Computed values

Si(111) slab with F surface coverage of 2.6 atoms per square nanometre, built from the bare (2×2) surface with adatoms and rest atoms (lateral cell area of 1.53 nm²) was studied in r2SCAN+rVV10 (remark: a rebuilt layer, which a real surface needn't reach; this method missed its lab check on level shifts), where its HOMO level of the slab's upper half relative to vacuum equals -5.16 eV and its CBM of the slab's upper half vs. vacuum equals -4.55 eV.